Mg-substituted polar orthorhombic Hf₀.₂₅Zr₀.₇₅O₂ with Mg on 3.12% of cation sites and 1.56% of the O sites vacant to compensate it (unstressed, disorder represented by a single Zr₂₄Hf₇MgO₆₃ quasirandom cell) was studied in DFT-PBEsol, where its average clamped static dielectric constant equals 25.3, its static dielectric tensor component ε11 at fixed strain, with 1 along the long axis a equals 21.7, its εb at fixed strain (static) equals 27.2 and its low-frequency dielectric constant along [001], the polar axis, at constant strain equals 27.0. An O atom (bonded to 2 In and 2 Zn; 2.88 Å from the defect) at an O vacancy holding one H (charge -1; as H on metal; the missing O was bonded to 3 In; nearest metals In at 1.8 Å, In at 2.0 Å, In at 3.0 Å, In at 3.5 Å and Zn at 3.5 Å) in non-crystalline In-Zn oxide of metal composition In:Zn = 2:1 was studied in DFT-r2SCAN (remark: not checked against measurements; a learned potential made the glass; it may ionize in a larger cell; metals trap two of the electrons, and in HSE06 such forms are almost never as stable as charge +1; includes a lasting rearrangement of the glass; without the cell's charged background, about 0.2 eV higher per unit of positive charge; with the core hole its sign may differ), where its O 1s XPS binding energy shift (initial-state approximation) referenced to the mean of all O sites in the defect-free film equals -0.14 eV and its O 1s BE shift (initial state only, same atom, defective minus pristine) equals -0.30 eV. an isolated Au adatom at the A step of stepped Mg(0001) (square microfacet) was studied in RPBE (remark: the same calculation in r2SCAN+rVV10 missed its lab check on metal adatoms; the adatom is metastable, as it's lower once it enters or rearranges the surface), where its adatom binding energy at the foot of the step, relative to the free atom (negative if bound) equals -3.569 eV. Within RPBE//rev-vdW-DF2, Mo(N(CH3)2)4 adsorbed on Mo(321) precovered with 10.8 NH per nm² (1.67 nm² cell) (remark: the same calculation in rev-vdW-DF2 missed its lab check on clean surfaces) is found to have an adsorption energy E_ads (negative = bound) of 0.37 eV. the pre-reaction complex of the gas-phase ligand exchange Ga(CH₃)F₂ + Al(CH₃)₃ → Ga(CH₃)₂F + Al(CH₃)₂F (spin-zero state) was studied in PW6B95-D3(BJ)//ωB97X-D3(BJ) (remark: not checked against measurements), where its relative enthalpy at 298 K (vs. separated reactants) equals -49.2 kJ mol⁻¹. A C atom (bonded to 2 H and 2 F) of intact adsorbed CH2F2 on clean TiN(100) surface (0.86 nm⁻² coverage) was studied in r2SCAN ΔSCF on r2SCAN+rVV10 geometries (remark: not checked against measurements; the hole is probably overscreened in this small cell), where its C 1s CLS (reference: C bonded to 2 H and 2 F in CH₂F₂ gas, adsorbate-free surface WF added) equals -2.68 eV and its final-state (screening) part of the C 1s shift (relative to C bonded to 2 H and 2 F in gaseous CH2F2, after adding the adsorbate-free surface's work function) equals -3.44 eV. Within r2SCAN+rVV10, TiO₂ (anatase, 16 f.u.) with Ti partially replaced by 1 Zn and 1 W (fully optimized lattice, most stable atomic arrangement found) (remark: this method missed its lab check; these methods wrongly put other TiO2 phases below rutile) is found to have a ΔE_tot w.r.t. the rutile-type phase of 33.2 meV per formula unit. The manganese-boron pair (Mn_Ga–B_Ga) in GaN (gallium nitride) (-1 charge state, S = 5/2, symmetry close to C1) was studied in PBEsol on HSE06 geometries, where its total spin population on the B atoms equals 0.01 electrons, its total spin population on the Ga atoms equals 0.16 electrons, its total spin population on the Mn atoms equals 4.35 electrons and its total spin population on the N atoms equals 0.47 electrons. An In atom (bonded to 4 O; 3.12 Å from the defect) at interstitial H (charge -1; as H on metal; nearest metals In at 1.7 Å, In at 2.3 Å, Ga at 3.0 Å, In at 3.1 Å and Ga at 3.1 Å) in non-crystalline In-Ga oxide of metal composition In:Ga = 1:2 was studied in DFT-r2SCAN (remark: such values missed their lab check, which had only other elements; a learned potential made the glass; usually not the lowest form at this charge), where its indium-115 quadrupolar coupling C_Q equals -295 MHz and its electric-field-gradient (EFG) asymmetry η equals 0.82. The copper-carbon pair (Cuᵢ–C_O) in α-alumina (charge 0, spin 1/2, about C1 symmetry, nucleus: O with 4 Al at 1.85 to 2.10 Å and 1 Cu at 2.10 Å, 2.1 Å from the atom with the most spin) was studied in r2SCAN on HSE06 geometries (remark: in a test radical the isotropic part was over 25% off the all-electron value), where its isotropic hyperfine parameter a for ¹⁷O equals -23.0 MHz and its axial component of the ¹⁷O hyperfine tensor, (A∥ − A_iso)/2 equals -5.98 MHz. Within DFT-r2SCAN, an O atom (bonded to 2 Ga and 1 Zn; 3.14 Å from the defect) at interstitial H (charge -1; as H on metal; nearest metals Ga at 1.6 Å, Ga at 1.7 Å, Ga at 2.8 Å, Ga at 3.0 Å and Ga at 3.1 Å) in non-crystalline Ga-Zn oxide of metal composition Ga:Zn = 5:1 (remark: not checked against measurements; a learned potential made the glass; usually not the lowest form at this charge; without the cell's charged background, about 0.2 eV higher per unit of positive charge; with the core hole its sign may differ) is found to have an O 1s XPS binding energy shift (initial-state approximation) referenced to the mean of all O sites in the defect-free film of 0.55 eV and an O 1s BE shift (initial state only, same atom, defective minus pristine) of 0.10 eV. An In atom (bonded to 4 O at 2.01 to 2.07 Å) in non-crystalline In-Ga oxide of metal composition In:Ga = 1:5 (quenched structure 7, no defects) was studied in DFT-r2SCAN (remark: such values missed their lab check, which had only other elements; a learned potential made the glass; the sign means little, as η is near 1), where its indium-115 quadrupolar coupling C_Q equals 302 MHz and its electric-field-gradient (EFG) asymmetry η equals 1. the gas-phase protolysis SiCl4 + CH3CH2OH → SiCl3OCH2CH3 + HCl was studied in PBE0-D3(BJ)//ωB97X-D3(BJ), where its enthalpy change from reactants to products at 298 K equals -26.1 kJ mol⁻¹. GaAlAs₂ (space group P-4m2) in which Cd replaces 6.25% of the Al atoms (6.8×10²⁰ cm⁻³) (ordered alloy, periodically repeated neutral dopants, lattice constants fixed at the undoped r2SCAN values, no SOC) was studied in DFT-r2SCAN (remark: not checked against measurements), where its VBM energy of the doped crystal relative to the pristine VBM, after alignment at the host cores equals 0.118 eV, its unfolded spectral weight of the valence band maximum equals 90 %, its proportion of the VBM wavefunction residing on Cd equals 3.5 %, its doping-induced conduction band edge shift (aligned at the host cores) equals 0.037 eV, its band-unfolding weight of the CBM state equals 97 % and its Cd contribution to the conduction band minimum equals 0.2 %. Within rev-vdW-DF2, the band of the symmetric In-C stretch of CH3 bonded to In (one mode per cell) at the reacting site after the step O-SiMe3* + InMe3 → O-InMe2* + SiMe4 (earlier: SiMe3(NMe2) binds at O-H and loses NMe2 as HNMe2) on alpha-cristobalite SiO₂ (101) surface carrying 4.9 × 10¹⁴ single silanols/cm² (A_cell = 1.6 nm²) (remark: not checked against measurements; the product may have lower forms; less sure, as it couples to atoms that were held) is found to have an IR intensity per cell with the field normal to the surface of 3.6 km/mol. The boron interstitial in ZrSi₂ (zirconium disilicide) (space group Cmcm) was studied in DFT-PBEsol (remark: not checked against measurements), where its formation energy relative to the most stable B site in the extreme Si-rich limit, where a native defect has zero formation energy equals 1.57 eV.